Calculated properties

| compound | space group | case | functional | remark | result |
|---|---|---|---|---|---|
| orthorhombic VNiIrPt | Pmmm | - | HSE | doubtful; without LO-TO splitting | highest zone-center phonon 251 cm⁻¹ |
| cubic TaAg2In | F-43m | - | rMS-RPBEl | - | density of states within about 0.2 eV of the Fermi level 0.629 states/eV per atom; mean Fermi velocity 3.190 10⁵ m/s |
| monoclinic In3GaSe2S2 | Cm | external pressure of 3 GPa | optB88-vdW | - | calculated smallest direct gap 1.073 eV |
| Sr2TaNbO7 | Cm | - | r²SCAN | doubtful | electron effective mass 2.32 electron masses |
| orthorhombic La4Se3O4 | Amm2 | -2.4% (010) biaxial strain | AM05 | doubtful | energy relative to the unstrained cell 11.65 meV/atom |
| L12 Pt3Ag | - | - | SCAN | doubtful | mean Fermi velocity 4.369 10⁵ m/s |
| monoclinic ZnH4O2BrCl | Cm | - | GGA-PBEsol | without LO-TO splitting | highest zone-center phonon 3460 cm⁻¹ |
| trigonal TiSnPtSe6 | P3m1 | +2.4% (0001) biaxial strain | optB88-vdW | - | volume 24.1 Å³ per atom |
| Cs2Ag2HfSe2S2 | C2 | - | r²SCAN | - | electron effective mass 0.36 electron masses |
| tetragonal Ni2AuIn | P4/mmm | - | GGA-PBEsol | - | lowest optical phonon at the zone centre (negative if imaginary) 101.4 cm⁻¹; resistivity from phonons at 300 K (in the basal plane) 13.14 μΩ cm; resistivity from phonons at 300 K (along c) 8.341 μΩ cm; electron-phonon coupling constant λ 0.112; electrons' mean free path at 300 K 20.30 nm |
| monoclinic PbBiF5 | C2/c | - | SevenNet-0 (machine-learned potential) | without LO-TO splitting | highest zone-center phonon 468 cm⁻¹ |
| rhombohedral AlRhF6 | R-3 | - | rev-vdW-DF2 | doubtful | hole mass (harmonic mean over directions) 7.628 m_e |
| MgZnSe2 | P-4m2 | +2.25% shear strain between [100] and [001] | r²SCAN+D4 | - | calculated smallest direct gap 2.373 eV |
| triclinic Hg3As2BrCl | P1 | - | DFT-LDA | - | formation energy -0.33 eV per atom |
| monoclinic Cs2Zn2SnTe4 | C2/m | - | DD-RSH-CAM | - | calculated smallest direct gap 1.803 eV |
| triclinic SnGe7Si4 | P1 | +1.6% (001) biaxial strain | GFN1-xTB (tight binding) | - | energy relative to the unstrained cell 5.502 meV/atom; mean in-plane stress, positive in tension 2.236 GPa |
| tetragonal Al4PAs2Sb | P-42m | - | GFN1-xTB (tight binding) | - | shear modulus (Hill average) 22.72 GPa; Young's modulus (Hill average) 61.56 GPa; elastic constant C11 93.80 GPa; elastic constant C12 57.98 GPa; elastic constant C13 59.15 GPa; elastic constant C33 96.04 GPa |
| α-hexaboron monoxide | - | external pressure of 2 GPa | r²SCAN | - | lowest optical phonon at the zone centre (negative if imaginary) 385.2 cm⁻¹; mean lattice thermal conductivity at 300 K 258.0 W/(m K); lattice thermal conductivity across the c axis at 300 K 283.3 W/(m K); lattice thermal conductivity along the c axis at 300 K 207.3 W/(m K); mean lattice thermal conductivity at 300 K with a single isotope of each element 297.7 W/(m K) |
| rhombohedral Ga5Al2P4As3 | R3m | - | r²SCAN | - | lattice constant a 3.924 Å; lattice constant c 67.29 Å; density 4.171 g/cm³; mean distance to the nearest neighbour 2.385 Å |
| rhombohedral Ga5PAs3Sb | R3m | under uniaxial strain of +1.5% in the [11-20] direction | GGA-PBEsol | - | lowest optical phonon at the zone centre (negative if imaginary) 37.48 cm⁻¹ |
| KZn2BSe3Cl2 | R32 | - | GGA-PBEsol | - | electron effective mass 1.49 electron masses |
| Mg2STe | P3m1 | - | HSE | - | calculated smallest direct gap 2.372 eV |
| orthorhombic RuPtO4 | Cmmm | external pressure of 4 GPa | r²SCAN | doubtful | lowest optical phonon at the zone centre (negative if imaginary) 106.0 cm⁻¹ |
| cubic Nb4Rh4Sn3Sb | P-43m | (111) plane strained biaxially by +1%, remaining dimensions unchanged | PET-OMat-S (machine-learned potential) | - | lowest optical phonon at the zone centre (negative if imaginary) 90.88 cm⁻¹ |
| L12 FePd3 | Pm-3m | +3% (110) biaxial strain | r²SCAN | - | density 10.43 g/cm³; mean distance to the nearest neighbour 2.672 Å; shortest distance from Pd to its first shell of neighbours 2.672 Å; longest distance from Pd to its first shell of neighbours 2.811 Å; strain normal to the (110) plane -2.134 % |
| Al4NPAs2 | P-42m | -2% biaxial strain in the (001) plane | r²SCAN | - | lowest optical phonon at the zone centre (negative if imaginary) 114.4 cm⁻¹ |
| rhombohedral PbSnTe2 | R3m | - | HSE | - | calculated band gap 0.72 eV |
| EuGe2-type calcium disilicide | P-3m1 | - | PET-OMAD-S (machine-learned potential) | - | bulk modulus 57 GPa |
| orthorhombic MoV3C4 | Pmm2 | - | HSE | - | density of states within about 0.2 eV of the Fermi level 0.449 states/eV per atom |
| monoclinic Zr2SnSe5Te | Cm | - | GGA-PBEsol | - | density of states within about 0.4 eV of the Fermi level 0.222 states/eV per atom |
| Sr2Cu3Ge | R-3m | on the lattice of Sr2Pd3Ge | r²SCAN | without LO-TO splitting | highest zone-center phonon 150 cm⁻¹ |
| tetragonal La3Si2N3O4 | I-4m2 | - | MACE-MPA-0 (machine-learned potential) | - | volume 12.0 Å³ per atom |